We ran r2SCAN on GaN<sub>2</sub>Ti [P3m1] and found that its density is 5.82 g/cm³, its energy above competing phases is 52 meV/atom, its cohesive energy is 5.52 eV/atom and its states at Fermi level is 0.22 per eV per atom.

When AsIrSe<sub>4</sub> [P2/m] (no spin) is calculated with r²SCAN+rVV10, the density is 7.33 g/cm³, the cohesive energy is 3.85 eV/atom and the states at Fermi level is 0.089 per eV per atom.

We ran r2SCAN on BaN<sub>4</sub>WZr [P2<sub>1</sub>2<sub>1</sub>2<sub>1</sub>] and found that its density is 6.84 g/cm³, its energy above competing phases is 3 meV/atom and its cohesive energy is 6.17 eV/atom.

When BaZnPtTe3 [Pmc21] is calculated with r2SCAN, the density is 7.16 g/cm³, the energy above competing phases is 85 meV/atom and the cohesive energy is 3.63 eV/atom.

We ran r²SCAN+rVV10 on NbP<sub>5</sub>Ti<sub>3</sub> [P-3m1] and found that its density is 4.63 g/cm³, its energy above competing phases is 47 meV/atom, its cohesive energy is 5.47 eV/atom and its states at Fermi level is 0.37 per eV per atom.

We ran r2SCAN on B<sub>5</sub>CrV<sub>2</sub> [Cmcm] and found that its density is 5.44 g/cm³, its energy above competing phases is 1 meV/atom, its cohesive energy is 6.14 eV/atom and its states at Fermi level is 0.37 per eV per atom.

We ran r2SCAN on Ba<sub>3</sub>Ni<sub>2</sub>O<sub>6</sub> [I4/mmm] and found that its density is 6.32 g/cm³, its energy above competing phases is 94 meV/atom, its cohesive energy is 5.00 eV/atom and its states at Fermi level is 0.35 per eV per atom.

We ran r2SCAN on Fe<sub>3</sub>O<sub>8</sub>Sr<sub>2</sub>Y [P4/mmm] and found that its density is 5.38 g/cm³, its energy above competing phases is -12 meV/atom and its cohesive energy is 5.72 eV/atom.

We ran r2SCAN on C<sub>5</sub>MoZr<sub>4</sub> [R-3m] and found that its density is 6.96 g/cm³, its energy above competing phases is 53 meV/atom, its cohesive energy is 7.43 eV/atom and its states at Fermi level is 0.24 per eV per atom.

When La<sub>2</sub>Ni [Pnma] (no spin) is calculated with r2SCAN, the density is 6.91 g/cm³, the cohesive energy is 4.38 eV/atom and the states at Fermi level is 0.95 per eV per atom.

We ran r2SCAN on KBaNbMoO6 [I4122] and found that its density is 5.86 g/cm³, its energy above competing phases is 2 meV/atom, its cohesive energy is 5.92 eV/atom and its states at Fermi level is 0.11 per eV per atom.

When O<sub>5</sub>SnV<sub>2</sub> [Cmcm] is calculated with r²SCAN+U+rVV10, the density is 5.13 g/cm³ and the energy above competing phases is 56 meV/atom.

We ran r²SCAN+U on orthorhombic CaMoO<sub>3</sub> and found that its density is 5.10 g/cm³ and its energy above competing phases is 6 meV/atom. Measurements on CaMoO3 (Pnma) find a density of 5.171 g/cm³ (perovskite type, X-ray cell volume).

When As2TeSeS [#9] is calculated with r²SCAN+rVV10, the density is 4.39 g/cm³, the energy above competing phases is 62 meV/atom and the cohesive energy is 2.92 eV/atom.

We ran r2SCAN on BaBiSnF7 [P212121] and found that its density is 5.99 g/cm³, its energy above competing phases is 5 meV/atom and its cohesive energy is 4.42 eV/atom.

When Co<sub>3</sub>GaMn<sub>2</sub> [P6<sub>3</sub>/mmc] is calculated with r2SCAN, the density is 7.71 g/cm³, the energy above competing phases is 28 meV/atom, the cohesive energy is 4.10 eV/atom and the states at Fermi level is 0.35 per eV per atom.